Task: estimate the LDA result for the Ruddlesden-Popper phase Sr5Ti4O13 with 1 K-for-Sr and 1 Ta-for-Ti substitutions per 2 formula units (lowest arrangement found, stress-free, space group C2, the ideal Ruddlesden-Popper cell's axes a ≤ b) (remark: not checked against measurements).
Answer: lattice parameter a 3.848 Å, b-axis lattice constant 3.849 Å, unit cell parameter c 35.943 Å, V/Z 266.19 Å3 and average cation–anion–cation bond angle between linked octahedra 170.8 deg

Q: What does PBEsol on HSE06 geometries give for Si on the Hf site next to W on the Hf site in ordered Hf0.5Zr0.5O2 (space group Pc) (polar orthorhombic phase, Hf and Zr in alternate (001) planes, charge +1, spin 1/2, about C1 symmetry, nucleus: Hf with 7 O at 2.02 to 2.29 Å, 3.75 Å from the atom with the most spin) (remark: hardly checked against measurements for such a metal; the isotropic part lacks core polarization)?
A: The A_iso(¹⁷⁷Hf) is 4.89 MHz and the ¹⁷⁷Hf dipolar HFC A_dip (A∥ = A_iso + 2A_dip) is 0.51 MHz.

Q: What does HSE06 give for H interstitial in an amorphous In-Hf mixed oxide (In:Hf = 5:1 by moles of metal) (mean over sites, Fermi level at the conduction band minimum, against ½H2) (remark: a learned potential made the glass; not checked against measurements)?
A: The E_f (q = +1) is -0.67 eV and the defect formation energy ΔE_f(q = -1) with q = -1 limited to hydride geometries is 1.13 eV.

Task: estimate the RPBE on rescaled PBEsol geometries result for the (221) surface of TiN (space group Fm-3m) (unreconstructed, vicinal to Ti-ended (111), lowest-energy edge termination in PBEsol at midway chemical potentials, whose least coordinated atom is Ti with 3 neighbours, with 0.67 more N atoms per period than the crystal and its terraces would have) (remark: not checked against measurements).
Answer: surface formation energy (chemical potentials midway between the pure elements' limits) 2.7 J m-2

Q: What does LAK on r²SCAN geometries give for a Ga atom (bonded to 5 O at 1.84 to 2.04 Å) in amorphous In-Ga-Zn oxide (In:Ga:Zn = 1:2:1) (defect-free, quenched sample 5) (remark: such values missed their lab check; a learned potential made the glass)?
A: The ⁷¹Ga C_Q is -15.9 MHz.

Task: estimate the PBEsol + Kubo-Greenwood result for Nb randomly substituted for Ir in Ir (space group Fm-3m) (5.8 per 100 lattice sites, atoms at rest, averaged over directions) (remark: spin-orbit coupling, which is left out, would probably raise it).
Answer: residual electrical resistivity 16.0 uOhm cm and residual electrical resistivity normalized by defect concentration 2.8 μΩ cm per % of sites

Task: estimate the LC-ωPBE-D3(BJ)/SMD//B3LYP-D4 with no outer waters result for the aqueous conversion of [CeF3(H2O)4] (distorted pentagonal bipyramidal, doublet) to [CeF3(H2O)2] (trigonal bipyramidal, doublet) (balanced by liquid water) (remark: not checked against measurements).
Answer: Gibbs energy change under standard-state conditions at 25 °C -15.5 kJ/mol

Task: estimate the TASK on r²SCAN+rVV10 geometries result for a short-circuited Ru(0001)/wurtzite AlN(0001)/Ru(0001) capacitor (8 cation planes thick, hcp Ru strained to fit the film, abrupt single-domain model, with 1/3 N removed for each outermost cation at its top interface, at the top electrode) (remark: the same calculation in r2SCAN+rVV10 missed its lab check; includes any change in the interface's bonding).
Answer: n-type SBH difference between polarization states (away from minus toward the electrode) 2.14 eV

Task: estimate the r²SCAN+rVV10 on rev-vdW-DF2 geometries result for an ordered monolayer of the thiol C18H38S (R-SH → RS* + ½ H2, R = octadecyl) on bare Ni(111) (3.85 molecules per nm², 1 per cell) (remark: this kind of calculation missed its lab check; such changes were mostly too negative).
Answer: coating-induced work function change -1.76 eV

Task: estimate the HSE06-D3//r²SCAN+rVV10 result for NO adsorbed on fluorinated anatase TiO2(101), with 5.2 terminal F and 5.2 bridging F per nm² (coverage 0.86 per nm², intact) (remark: not checked against measurements; the program warned about an electronic state; the gap nearly closes, so it's sensitive to the cell and method).
Answer: ΔE_ads (negative means binding) -0.15 eV

Task: estimate the r²SCAN+rVV10 result for the band of the umbrella of GeH3 bonded to Ge (2 modes per cell) at the reacting site after the step Ge2H6(g) → GeH3* + GeH3* (at the two atoms of one dimer (bare Ge and bare Ge)) on otherwise H-covered Ge(001)-2×1 (2.6 nm² cell) (remark: the product may have lower forms).
Answer: harmonic wave number of the lowest-energy mode in the band 756 cm⁻¹, ω_harm (highest mode of the band) 772 cm⁻¹, harmonic vibrational frequency for an electric field normal to the surface 772 cm⁻¹ and harmonic IR band position for light polarized parallel to the surface 756 cm⁻¹

Q: What does r²SCAN with semicore states give for an O atom (bonded to 2 In and 2 Ga at 1.90 to 2.22 Å) in amorphous InGaO_x (In/Ga = 2/1) (defect-free, quenched sample 4) (remark: such values missed their lab check; a learned potential made the glass)?
A: The ¹⁷O NMR quadrupolar coupling parameter C_Q is 1.45 MHz.

Task: estimate the LC-ωPBE-D3(BJ)/SMD//B3LYP-D4 result for the attack of aqueous OH⁻ on the SiGe cluster model Si(OH)3-Si(SiH3)(GeH3)2 with cleavage of the Si–Si bond (3 further explicit waters, etchant at 1 mol/L, associative path) (remark: this method missed its lab check; the change with temperature is unreliable).
Answer: log₁₀(k_TST/s⁻¹) per bond (80 °C, [etchant] = 1 M) 4.8

Task: estimate the ωB97M-V/SMD//B3LYP-D4 result for the aqueous oxidation of the Ge-Ge bond of Ge(GeH3)(SiH3)(OH)-GeH3 (a cluster model of SiGe) by peracetic acid (3 further explicit waters, etchant at 1 mol/L, one-step oxidation) (remark: this method missed its lab check).
Answer: transition-state Gibbs free energy relative to separated reactants, formation of 2 Ge-O bonds with Ge-Ge and O-O cleavage and H transfer at 25 °C 119.6 kJ/mol

Task: estimate the r²SCAN+rVV10//rev-vdW-DF2 result for TaI5 adsorbed on Si-terminated TaSi2(10-12) precovered with 11.8 Si per nm² (1.53 nm² cell) (remark: the same calculation in rev-vdW-DF2 missed its lab check on clean surfaces; an adsorbed state may be short-lived).
Answer: binding energy to the surface (negative if bound) -2.45 eV

Q: What does HSE06 on r²SCAN geometries give for an O atom (bonded to 3 In and 1 Ga; 3.18 Å from the defect) at an O vacancy (charge +2; the missing O was bonded to 2 In and 1 Ga; nearest metals In at 2.3 Å, Ga at 2.3 Å, In at 2.4 Å, Ga at 3.2 Å and In at 3.4 Å) in amorphous InGaO_x (In/Ga = 3/1) (remark: such values missed their lab check; a learned potential made the glass; includes a lasting rearrangement of the glass)?
A: The ¹⁷O NMR quadrupolar coupling parameter C_Q is 1.91 MHz.

Task: estimate the PBE0-D3(BJ)/SMD//B3LYP-D4 result for Si(OH)3–CH3 + HF (aqueous Si–C cleavage, low-k organosilicate cluster model) (no further explicit waters, etchant at 1 mol/L, associative path) (remark: this method missed its lab check).
Answer: ΔG‡(25 °C, largest rise from reactants or any earlier minimum) 152.4 kJ/mol and log₁₀(k_TST/s⁻¹) per bond (25 °C, [etchant] = 1 M) -13.9

Task: estimate the r²SCAN result for C on the Al site next to Ga on the Al site in sapphire (Al2O3) (in its lowest form at each charge) (remark: not checked against measurements).
Answer: relaxation volume of the defect with charge +2, electron chemical potential at the VBM 6.2 Å3 and relaxation volume of the defect with charge +2, electron chemical potential at the CBM 22.1 Å3

Task: estimate the r²SCAN result for a Zn atom (bonded to 4 O; 2.87 Å from the defect) at interstitial H (charge -1; as H on metal; nearest metals Zn at 1.8 Å, In at 1.9 Å, Ga at 2.9 Å, Zn at 2.9 Å and In at 3.1 Å) in amorphous In-Ga-Zn oxide (In:Ga:Zn = 1:4:1) (remark: such values missed their lab check; a learned potential made the glass; usually not the lowest form at this charge).
Answer: nuclear quadrupole coupling constant C_Q of ⁶⁷Zn 15.6 MHz and η_Q 0.78

Q: What does HSE06 ΔSCF on r²SCAN+rVV10 geometries give for a Hf atom (in Cl4Hf; bonded to 4 Cl, and to 2 F of the surface) of reacted HfCl4 (turned into Cl4FHf (with F from the slab, on F and Ga)) on GaN(10-10), with one F on each top Ga and one H on each top N (coverage 1.01 per nm²) (remark: its lab check passed, but had no case like this; its calibration, in a metal, may not carry over; other products may be lower; less sure for a transition metal in a compound)?
A: The BE(Hf 4f7/2) relative to E_vac of the surface prior to adsorption (single-line experimental calibration) is 23.09 eV.

Q: What does HSE06 give for La on the Zr site next to Si on the Zr site in monoclinic ZrO2 (charge 0, spin 1/2, about C1 symmetry, nucleus: La with 8 O at 2.22 to 2.94 Å, part of the defect, 4.59 Å from the atom with the most spin) (remark: a lower, rearranged state exists; the isotropic part lacks core polarization)?
A: The smallest-magnitude principal value of the HFC tensor A(¹³⁹La) is 11.5 MHz, the intermediate-magnitude principal value of the HFC tensor A(¹³⁹La) is 12.0 MHz and the largest-magnitude principal value of the ¹³⁹La hyperfine tensor is 39.2 MHz.

Q: What does RPBE + harmonic transition-state theory on rescaled r²SCAN geometries and vibrations give for one carbon atom introduced into the amorphous Al60Ti40 structure (mean over cells, no tunneling) (remark: not checked against measurements; for H in metallic glasses such barriers are mostly above the measured ones; a learned potential made the glass; may be off by several orders of magnitude)?
A: The base-10 logarithm of the diffusivity in m²/s at 25 °C is -37.8, the base-10 logarithm of the diffusivity in m²/s at 100 °C is -31.5 and the base-10 logarithm of the diffusivity in m²/s at 400 °C is -20.4.

Task: estimate the r²SCAN with a full core hole result for the mean spectrum of 8 random O atoms in amorphous In-Ga oxide (In:Ga = 1:5) (defect-free, quenched sample 3, 1 eV broadening, energy scale calibrated to ZnO's measured peak) (remark: not checked against measurements; a learned potential made the glass).
Answer: O K-edge XANES peak height (absolute cross section, peak 1 of 2) 1.11 Mb and O K-edge absorption cross section at the 2nd of 2 peaks 0.84 Mb

Q: What does PBEsol with a finer k-mesh on r²SCAN+rVV10 geometries give for a shorted MIM capacitor with a wurtzite Al0.67Sc0.33N(0001) dielectric and Mo(110) electrodes (8 cation planes thick, ordered alloy with zigzag chains of the rarer cation, bcc Mo strained to fit the film, single domain, with Si in place of all the outermost cations at its top interface, at the top electrode) (remark: the same calculation in r2SCAN+rVV10 missed its lab check; an interface reacted; includes any change in the interface's bonding)?
A: The n-type SBH difference between polarization states (away from minus toward the electrode) is -1.17 eV.

Task: estimate the LDA result for rock salt AlN with Sb on 4.17% of the cation sites (stress-free, one quasi-random Al46Sb2N48 cell) (remark: not checked against measurements).
Answer: lattice parameter a 4.068 Å

Task: estimate the PBEsol ΔSCF on r²SCAN+rVV10 geometries result for a C atom (bonded to 2 H, N and C; C-N 1.46 Å, C-C 1.53 Å; one of 3 alike) of intact adsorbed Zr(NEtMe)4 on bare β-Si3N4(0001) (coverage 0.67 per nm²) (remark: its lab check passed, but had no case like this; the surface is metastable, as it has a lower form; partly dissociated, with a bond stretched by over 18%).
Answer: BE(C 1s) relative to E_vac of the surface prior to adsorption (single-line experimental calibration) 291.38 eV

Task: estimate the HSE06 result for interstitial Si near the interface of Si4O5N2 on Si(001) (0.3 Å into the amorphous Si4O5N2 from interface 1, bonded to 1 N + 3 Si at charge +2, bonded to 1 O + 2 Si at charge -2) (remark: one site in one model; one charge is only metastable; includes a wider rearrangement of the stack; the defect moves or rebonds away from this site; not converged with the cell's size; this method missed its lab check).
Answer: trap energy E_T − E_V for the +2/0 transition, referenced to the Si valence band -0.44 eV, E_C − E_t (+2/0, Si) 1.56 eV, trap energy E_T − E_V for the +2/0 transition, with respect to the a-Si4O5N2 valence band 2.05 eV, trap level (+2/0) below E_C of a-Si4O5N2 3.96 eV, trap energy E_T − E_V for the +1/0 transition, referenced to the Si valence band -1.15 eV and E_C − E_t (+1/0, Si) 2.28 eV

Task: estimate the LAK on r²SCAN geometries result for an O atom (bonded to 3 In at 2.09 to 2.15 Å) in amorphous In2O3 (a-In2O3) (defect-free, quenched sample 5) (remark: such values missed their lab check; a learned potential made the glass).
Answer: ¹⁷O NMR quadrupolar coupling parameter C_Q 4.21 MHz

Q: What does r²SCAN + T-matrix and Boltzmann transport give for B on the Zn site in cubic ZnTe (charge +1, no free-carrier scattering, 1e20 defects/cm³) (remark: this method missed its lab check on dopants that give free carriers; the defect's scattering is probably a little low)?
A: The κ_L (300 K, boundary MFP 20 nm) is 2.54 W/(m·K), the κ_L (300 K, boundary MFP 100 nm) is 5.11 W/(m·K) and the κ_L (300 K, boundary MFP 1000 nm) is 9.97 W/(m·K).

Task: estimate the LAK on r²SCAN geometries result for a Zn atom (bonded to 4 O; 2.39 Å from the defect) (the higher in coupling of 2 such) at interstitial H (charge -1; as a hydroxyl; nearest metals Zn at 2.4 Å, Zn at 2.4 Å, Zn at 2.5 Å, In at 2.5 Å and In at 3.1 Å) in amorphous InZnO_x (In/Zn = 5/1) (remark: such values missed their lab check; a learned potential made the glass; metals trap two of the electrons, and in HSE06 such forms are almost never as stable as charge +1; includes a lasting rearrangement of the glass).
Answer: nuclear quadrupole coupling constant C_Q of ⁶⁷Zn 35.6 MHz

Task: estimate the DD-r²SCAN result for N on the O site next to a Zn antisite on the Ga site in InGaZnO4 (space group P2/m) (with its cations ordered, on the O site with 1 Ga + 3 In neighbours at a mean 2.15 Å, net spin 1 μB at charge +3 and 2 μB at charge +2, in a metastable form at charge +2) (remark: it has rearranged away from the named sites; an unsure charge correction; from an extrapolated curve; such values missed their lab check).
Answer: E_rel (q = +2, from the q = +3 geometry) 0.96 eV and Huang-Rhys parameter for charge state +2, from the relaxed geometry of charge state +3 39

Q: What does HSE06 give for the C_O-H complex near the amorphous Al2O3/bixbyite In2O3(001) interface (2.5 Å into the bixbyite In2O3 from interface 1) (remark: one site in one model; includes a wider rearrangement of the stack; not checked against measurements)?
A: The E_b(H) at constant q = +2 (vs. free H atom, E_b > 0 means bound) is 0.97 eV.